PtAl3 [P6_3/mmc] was studied in DFT-PBEsol (remark: doubtful: the cell is unstable against strain in DFT), where its C11 equals 69.10 GPa, its C12 equals 226.8 GPa, its C13 equals 73.53 GPa, its C33 equals 288.5 GPa and its C44 equals 41.85 GPa. Ni7PdIn4 [P-6m2] was studied in MACE-MPA-0 (machine-learned potential), where its C11 equals 166.0 GPa, its C12 equals 189.0 GPa, its C13 equals 52.25 GPa, its C33 equals 255.7 GPa and its C44 equals 12.92 GPa. ReRuFeAl [F-43m] (fixed MnRuFeAl cell) was studied in DFT-PBEsol (remark: doubtful), where its C11 equals 389.4 GPa. AuAgNi6In4 [P3m1] was studied in MACE-MPA-0 (machine-learned potential), where its C11 equals 163.0 GPa, its C12 equals 134.3 GPa, its C13 equals 71.81 GPa, its C33 equals 148.4 GPa and its C44 equals -17.18 GPa. MoRh4Cu [I422] was studied in PET-OMat-S (machine-learned potential), where its C11 equals 232.7 GPa, its C12 equals 274.1 GPa, its C13 equals 160.4 GPa, its C33 equals 279.7 GPa and its C44 equals 14.85 GPa. Within MACE-MPA-0 (machine-learned potential), CsAu2P [I4_1/amd] is found to have a C11 of 49.60 GPa, a C12 of 51.02 GPa, a C13 of 29.12 GPa, a C33 of 35.39 GPa and a C44 of -4.61 GPa. Within PET-OMAD-S (machine-learned potential), Cu5Zn4Sn [P4/mmm] is found to have a C11 of 112.6 GPa, a C12 of 116.5 GPa, a C13 of 96.88 GPa, a C33 of 122.0 GPa and a C44 of -1.23 GPa. Within PET-OMat-S (machine-learned potential), Sn3Ge2C7 [P3m1] is found to have a C11 of -325.3 GPa, a C12 of 641.7 GPa, a C13 of 52.26 GPa, a C33 of 347.6 GPa and a C44 of -15.47 GPa. Within optB88-vdW, Pb3HgS4 [P-43m] (remark: doubtful: the cell is unstable against strain in DFT) is found to have a C11 of 42.58 GPa, a C12 of 40.35 GPa and a C44 of -15.34 GPa. NaInSe2 [I-42d] was studied in PET-MAD-S 1.6+D3(BJ) (machine-learned potential), where its C11 equals 51.90 GPa, its C12 equals 25.70 GPa, its C13 equals 26.93 GPa, its C33 equals 22.19 GPa and its C44 equals 11.88 GPa. ScPt2Cd [Fm-3m] was studied in DFT-PBEsol (remark: doubtful: the cell is unstable against strain in DFT), where its C11 equals 131.8 GPa, its C12 equals 171.6 GPa and its C44 equals 80.33 GPa. Within MACE-MPA-0 (machine-learned potential), Cu2TiO4 [Fd-3m] is found to have a C11 of 85.99 GPa, a C12 of 197.6 GPa and a C44 of 52.85 GPa. Within PET-OMat-S (machine-learned potential), MgSnZnSe3 [P3m1] is found to have a C11 of 63.67 GPa, a C12 of 65.64 GPa, a C13 of 39.84 GPa, a C33 of 96.39 GPa and a C44 of 7.47 GPa. yttrium bismuthide [Pm-3m] was studied in PET-OMat-S (machine-learned potential) (remark: doubtful: the cell is unstable against strain in DFT), where its C11 equals 19.71 GPa, its C12 equals 70.43 GPa and its C44 equals -32.73 GPa. MgCdSnPbS4 [I-4] was studied in PET-OMat-S (machine-learned potential), where its C11 equals 46.25 GPa, its C12 equals 37.77 GPa, its C13 equals 40.14 GPa, its C33 equals 54.24 GPa and its C44 equals -27.01 GPa. Mn2SnAl [P4/mmm] was studied in MACE-MPA-0 (machine-learned potential) (remark: doubtful: the cell is unstable against strain in DFT), where its C11 equals 84.24 GPa, its C12 equals 96.52 GPa, its C13 equals 64.00 GPa, its C33 equals 148.5 GPa and its C44 equals 49.63 GPa. Y2PN2 [I4/mmm] was studied in DFT-PBEsol (remark: doubtful: the cell is unstable against strain in DFT), where its C11 equals 137.1 GPa, its C12 equals 35.05 GPa, its C13 equals 34.39 GPa, its C33 equals 169.1 GPa and its C44 equals 31.71 GPa. CoAl2 [Fm-3m] was studied in EAM (force field), where its C11 equals 133.3 GPa, its C12 equals 86.22 GPa and its C44 equals 0.06 GPa. Within SevenNet-l3i5 (machine-learned potential), SrZn5Bi4 [P-3m1] is found to have a C11 of 32.40 GPa, a C12 of 34.74 GPa, a C13 of 34.58 GPa, a C33 of 57.04 GPa and a C44 of -20.29 GPa. Ni3Sn2Sb [P4/mmm] was studied in PET-OMat-S (machine-learned potential), where its C11 equals 98.24 GPa, its C12 equals 83.77 GPa, its C13 equals 87.64 GPa, its C33 equals 128.1 GPa and its C44 equals -8.98 GPa. Within PET-MAD-S 1.6 (machine-learned potential), SrAu4Sb2 [R-3m] is found to have a C11 of 102.3 GPa, a C12 of 90.92 GPa, a C13 of 48.68 GPa, a C33 of 63.00 GPa and a C44 of 2.87 GPa. Within PET-OMAD-S (machine-learned potential), Na2InH5 [P4/mmm] (remark: doubtful: the cell is unstable against strain in DFT) is found to have a C11 of 34.83 GPa, a C12 of 1.02 GPa, a C13 of 7.12 GPa, a C33 of 73.94 GPa and a C44 of -10.56 GPa. Within PET-OMat-S (machine-learned potential), barium sulfide [P6_3mc] (remark: doubtful: the cell is unstable against strain in DFT) is found to have a C11 of 36.25 GPa, a C12 of 48.28 GPa, a C13 of 8.03 GPa, a C33 of 35.53 GPa and a C44 of 9.97 GPa. Within DFT-PBEsol, Ir5Al [P4/mmm] (remark: doubtful: the cell is unstable against strain in DFT) is found to have a C11 of 234.1 GPa, a C12 of 395.1 GPa, a C13 of 234.9 GPa, a C33 of 489.3 GPa and a C44 of 119.6 GPa.